AlGa₂Zr (space group I4̄m2) by SCAN → formation energy -0.58 eV per atom
ZrRb₂Cl₂I₄ (space group C2/m) by HSE06 → formation energy -1.66 eV per atom
La2NiCuC (space group P4/mmm) by PET-OMat-S (machine-learned potential) → formation energy -0.22 eV per atom
ScSbTi₄O₁₁ (space group Cm) by r2SCAN → formation energy -3.03 eV per atom